Calculated properties

We ran GGA-PBE on orthorhombic CoLiSi2 in Cmcm and found that its crystal density is 3.94 g/cm^3, its energy above the lowest-energy combination of other phases is 60 meV atom⁻¹, its energy of cohesion is 4.30 eV/atom and its Fermi-level density of states is 0.41 per eV per atom.
When orthorhombic AlLa3O6 in Cmc2_1 is calculated with r²SCAN, the crystal density is 5.76 g/cm^3, the energy above the lowest-energy combination of other phases is 22 meV atom⁻¹ and the energy of cohesion is 6.87 eV/atom.
In experiments on Al2HgS4 (Fd-3m), the density is 4.68 g/cm³ (spinel, metastable high-pressure phase, X-ray density). We ran r²SCAN on spinel Al2HgS4 and found that its crystal density is 4.63 g/cm^3, its energy above the lowest-energy combination of other phases is 19 meV atom⁻¹ and its energy of cohesion is 3.75 eV/atom.
We ran r2SCAN+rVV10 on monoclinic SnNa2O2 in P2_1/c and found that its crystal density is 3.85 g/cm^3, its energy above the lowest-energy combination of other phases is 161 meV atom⁻¹ and its energy of cohesion is 3.77 eV/atom.
We ran r²SCAN on rhombohedral InIrRuTi in R-3m and found that its crystal density is 12.23 g/cm^3, its energy of cohesion is 5.74 eV/atom and its Fermi-level density of states is 0.063 per eV per atom.
We ran r2SCAN+rVV10 on tetragonal V2SrTl4O8 in I4_1/a and found that its crystal density is 7.12 g/cm^3 and its energy of cohesion is 5.01 eV/atom.
We ran r2SCAN+rVV10 on trigonal GeBr2 in P-3m1 and found that its crystal density is 4.43 g/cm^3, its energy above the lowest-energy combination of other phases is 15 meV atom⁻¹ and its energy of cohesion is 2.89 eV/atom.
We ran r²SCAN on orthorhombic Ga2SiO5 in Pnma and found that its crystal density is 4.57 g/cm^3, its energy above the lowest-energy combination of other phases is 18 meV atom⁻¹ and its energy of cohesion is 5.49 eV/atom.
When tetragonal Al2Pd2Sr in I4/mmm is calculated with GGA-PBEsol, the crystal density is 5.87 g/cm^3 and the Fermi-level density of states is 0.56 per eV per atom.
We ran r²SCAN on BaHfSb2S6 in R3 and found that its crystal density is 4.53 g/cm^3, its energy above the lowest-energy combination of other phases is 112 meV atom⁻¹ and its energy of cohesion is 4.25 eV/atom.
We ran GGA-PBEsol on LiZrP8 in P-1 and found that its crystal density is 3.07 g/cm^3 and its Fermi-level density of states is 0.17 per eV per atom.
We ran r²SCAN on trigonal Be5Ni6Si4 in P31m and found that its crystal density is 5.25 g/cm^3, its energy above the lowest-energy combination of other phases is 15 meV atom⁻¹, its energy of cohesion is 4.80 eV/atom and its Fermi-level density of states is 0.22 per eV per atom.
In the lab, Ba2S3 (I41md) shows a density of 4.13 g/cm³ (single crystal, X-ray density, X-ray diffraction). When tetragonal Ba2S3 in I4_1md is calculated with r²SCAN, the crystal density is 4.22 g/cm^3, the energy above the lowest-energy combination of other phases is 49 meV atom⁻¹ and the energy of cohesion is 4.51 eV/atom.
We ran r²SCAN on cubic PbTlRh2 in Fm-3m and found that its crystal density is 14.05 g/cm^3, its energy of cohesion is 3.87 eV/atom and its Fermi-level density of states is 0.75 per eV per atom.
When orthorhombic AlZnTi in Cmmm is calculated with r²SCAN, the crystal density is 5.08 g/cm^3, the energy above the lowest-energy combination of other phases is 5 meV atom⁻¹, the energy of cohesion is 3.63 eV/atom and the Fermi-level density of states is 0.46 per eV per atom.
When monoclinic GeF3 in P2_1 is calculated with r²SCAN, the crystal density is 3.71 g/cm^3, the energy above the lowest-energy combination of other phases is 3 meV atom⁻¹ and the energy of cohesion is 4.06 eV/atom.
We ran r²SCAN on cubic Mg6SbPN2 in Fm-3m and found that its crystal density is 3.53 g/cm^3 and its energy of cohesion is 3.38 eV/atom.
We ran vdW-DF-cx on AcSI in P4/nmm and found that its crystal density is 6.62 g/cm^3 and its energy above the lowest-energy combination of other phases is -22 meV atom⁻¹.
We ran r²SCAN on Li2Sr3Hf8N12 in R-3m and found that its crystal density is 9.99 g/cm^3, its energy above the lowest-energy combination of other phases is 27 meV atom⁻¹, its energy of cohesion is 6.33 eV/atom and its Fermi-level density of states is 0.19 per eV per atom.
When Sr2O(CN2) in R-3m is calculated with r²SCAN, the crystal density is 3.79 g/cm^3, the energy above the lowest-energy combination of other phases is 27 meV atom⁻¹ and the energy of cohesion is 5.56 eV/atom.
When hexagonal BaKGe6 in P-6m2 is calculated with r2SCAN+rVV10, the crystal density is 4.99 g/cm^3, the energy above the lowest-energy combination of other phases is 112 meV atom⁻¹, the energy of cohesion is 3.64 eV/atom and the Fermi-level density of states is 0.26 per eV per atom.
We ran r²SCAN on orthorhombic Li3PO2S2 in Pca2_1 and found that its crystal density is 2.20 g/cm^3, its energy above the lowest-energy combination of other phases is 16 meV atom⁻¹ and its energy of cohesion is 4.28 eV/atom.
When orthorhombic CuAc2CsSeS3 in Cmcm is calculated with r²SCAN, the crystal density is 5.62 g/cm^3, the energy above the lowest-energy combination of other phases is 3 meV atom⁻¹ and the energy of cohesion is 4.79 eV/atom.
We ran r²SCAN on monoclinic BiLaSb2O8 in C2 and found that its crystal density is 7.54 g/cm^3, its energy above the lowest-energy combination of other phases is 15 meV atom⁻¹ and its energy of cohesion is 4.87 eV/atom.
We ran r²SCAN on trigonal NiFeSb2 in P-3m1 and found that its crystal density is 8.20 g/cm^3, its energy above the lowest-energy combination of other phases is 99 meV atom⁻¹, its energy of cohesion is 3.65 eV/atom and its Fermi-level density of states is 0.63 per eV per atom.
When Ga3BO6 in Cm is calculated with r²SCAN, the crystal density is 4.50 g/cm^3, the energy above the lowest-energy combination of other phases is 47 meV atom⁻¹ and the energy of cohesion is 5.34 eV/atom.
When trigonal Be8Sc3Si2P6 in P-3m1 is calculated with r²SCAN, the crystal density is 2.60 g/cm^3, the energy above the lowest-energy combination of other phases is 106 meV atom⁻¹, the energy of cohesion is 4.37 eV/atom and the Fermi-level density of states is 0.15 per eV per atom.
We ran r²SCAN on cubic CaLi6Br8 in Fm-3m and found that its crystal density is 3.46 g/cm^3, its energy above the lowest-energy combination of other phases is 23 meV atom⁻¹ and its energy of cohesion is 3.31 eV/atom.
We ran r2SCAN+rVV10 on tetragonal NiTiNa2H6 in P4mm and found that its crystal density is 3.07 g/cm^3, its energy above the lowest-energy combination of other phases is 64 meV atom⁻¹, its energy of cohesion is 2.90 eV/atom and its Fermi-level density of states is 0.13 per eV per atom.
We ran r2SCAN+rVV10 on tetragonal V2CeCaO8 in I-4m2 and found that its crystal density is 4.18 g/cm^3, its energy above the lowest-energy combination of other phases is -43 meV atom⁻¹ and its energy of cohesion is 6.39 eV/atom.
When orthorhombic LiGe2As3 in Cmc2_1 is calculated with r2SCAN+rVV10, the crystal density is 4.57 g/cm^3, the energy above the lowest-energy combination of other phases is 41 meV atom⁻¹ and the energy of cohesion is 3.34 eV/atom.
In experiments on PbI2 (P-3m1), the cohesive energy is 1.97 eV per atom. In experiments on PbI2 (hexagonal, P-3m1), the density is 6160 kg/m³, or 6.16 g/cm³ (298 K). We ran r2SCAN+rVV10 on orthorhombic PbI2 in Pmma and found that its crystal density is 5.85 g/cm^3, its energy above the lowest-energy combination of other phases is 136 meV atom⁻¹ and its energy of cohesion is 2.60 eV/atom.